First-principles data

SnSbP in Pbam by r²SCAN+rVV10 => density 5.40 g/cm^3, energy relative to competing phases 26 meV atom⁻¹, energy of cohesion 3.29 eV/atom
cesium palladium platinum selenide Cs₂Pd₃PtSe₆ in R-3m by r2SCAN meta-GGA => density 6.06 g/cm^3, energy relative to competing phases -3 meV atom⁻¹, energy of cohesion 3.64 eV/atom
NbTiSrTl₅Se₈ in P2₁2₁2 by r²SCAN+rVV10 => density 6.59 g/cm^3, energy relative to competing phases 26 meV atom⁻¹, energy of cohesion 3.88 eV/atom
TaZn₂Ga intermetallic in P4/mmm by r2SCAN meta-GGA => density 10.67 g/cm^3, energy relative to competing phases -4 meV atom⁻¹, energy of cohesion 3.62 eV/atom, DOS at EF 0.18 per eV per atom
Hf₃TiPt₄Sn₄ intermetallic in P-43m by r2SCAN meta-GGA => density 12.16 g/cm^3, energy relative to competing phases 6 meV atom⁻¹, energy of cohesion 6.00 eV/atom
SnTiB₂Se₆ in R-3 by optB88-vdW => density 4.65 g/cm^3, energy relative to competing phases 156 meV atom⁻¹
TeSe in P4/nmm by r2SCAN meta-GGA => density 5.33 g/cm^3, energy relative to competing phases 217 meV atom⁻¹, energy of cohesion 2.19 eV/atom, DOS at EF 0.68 per eV per atom
Al₄Os₈Ge₃Si₆ in C2/c by r2SCAN meta-GGA => density 11.11 g/cm^3